Formula & Case & Method & Remark & d_1,2 (cation layers numbered from the surface, mean of both surfaces) [Å] & d_2,3 (cation layers numbered from the surface, mean of both surfaces) [Å] & d_3,4 (cation layers numbered from the surface, mean of both surfaces) [Å] \\
\hline
unsupported w-ZnO(10-10) film (P6_3mc, 6 cation layers) & 2×1 cell, with 2 NH3 taken up on each face per 34 Å² cell & r²SCAN+rVV10 & not checked against measurements & 2.824 & 2.800 & 2.797 \\